Simulation summary

Zr5Co2Ga [I4/mcm, #140], Al replacing Ga (Al(Ga)), sublattice concentration 1/4; vdW-DF-C09 (remark: doubtful: it includes the strain energy of another functional's geometry); substitutional energy 0.56 eV
SrPtIn [P31m, #157], Cd replacing In (Cd(In)), sublattice concentration 1/9; DFT (PBEsol); substitutional energy 0.31 eV
MgGa3 [Pm-3m, #221], Pb replacing Ga (Pb(Ga)), sublattice concentration 1/24; DFT (PBEsol) (remark: doubtful); substitutional energy 0.51 eV
hexagonal GST-147 [P-3m1, #164], Y replacing Sb (Y(Sb)) (site 1 of 2), sublattice concentration 1/12; optB88-vdW (remark: doubtful: it includes the strain energy of another functional's geometry); substitutional energy -3.36 eV
Hf3Si2 [P4/mbm, #127], Ir replacing Si (Ir(Si)), sublattice concentration 1/12; PET-OMat-S (machine-learned potential); substitutional energy 0.70 eV
Cu7In6 [R-3m, #166], Hg replacing In (Hg(In)) (16-fold site), sublattice concentration 1/24; DFT (PBEsol); substitutional energy 0.07 eV
fcc palladium, substitutional Ag (Ag(Pd)), sublattice concentration 1/27; DFT (PBEsol); substitutional energy -0.01 eV
Co2Al2Si [P-3m1, #164], In replacing Al (In(Al)), sublattice concentration 1/12; DFT (r2SCAN); substitutional energy 1.29 eV
Sc6AlSn [P4/mmm, #123], Pb replacing Sn (Pb(Sn)), sublattice concentration 1/4; PET-OMAD-S (machine-learned potential); substitutional energy 0.63 eV
CoNi2CuAl4 [R-3m, #166], Ag replacing Ni (Ag(Ni)), sublattice concentration 1/8; DFT (r2SCAN); substitutional energy 1.97 eV
Ti6ZnBi [P-6m2], Ag substituting for Bi, 1 in 6; PET-OMat-S (machine-learned potential); substitutional energy 0.70 eV
Zr2TaNb3N6 [Pm], O substituting for N (next to 3 Nb and 3 Zr), 1 in 12; hybrid DFT (HSE06); substitutional energy -1.26 eV